DFT results

calcium palladium germanide (Ca2Pd3Ge) (R-3m) by r²SCAN with spin–orbit coupling (remark: not checked against measurements) → spin-summed Fermi surface area 14.8 Å⁻², mean Fermi velocity vF 7.21 ×10⁵ m/s, N(EF) 0.266 states/(eV atom)
B20 CoSi (P213) by LAK (remark: not checked against measurements) → spin-summed Fermi surface area 2.36 Å⁻², mean Fermi velocity vF 1.72 ×10⁵ m/s, N(EF) 0.129 states/(eV atom)